DFT results

With r2SCAN molecular dynamics, we obtain for the recoil ejection of Al from the surface of initially adsorbate-free Al(110) slab with O added at an areal density of 8.9 nm⁻² (kick along the outward normal to the Al atom, which has 2 Al-Al and 4 Al-O bonds to the surface and lies 0.49 Å below the highest atom, 0.90 nm² cell at 0 K, one trajectory after a recoil of 15.51 eV) a rise of the Al (at 46.45 fs) of 3.57 Å, a rise of the Al (at 55.45 fs) of 4.01 Å, a rise of the Al (at 67.5 fs) of 4.54 Å, a rise of the Al (at 80.78 fs) of 5.07 Å and a rise of the Al (at 92.54 fs) of 5.51 Å.